Computed values

According to AM05+SOC, CuScMg2 [F-43m, No. 216] has an E_form of 0.0 eV/atom. At the MACE-MPA-0 (machine-learned potential) level, Pd2P4S5O7 [P1, No. 1] shows an E_form of -1.2 eV/atom. According to PET-MAD-S 1.6 (machine-learned potential), In2AgAsTe2 [I-4m2, No. 119] has an E_form of -0.4 eV/atom. According to r2SCAN+D3(BJ), Mo3ReSe8 [P-6m2, No. 187] has an E_form of -0.6 eV/atom.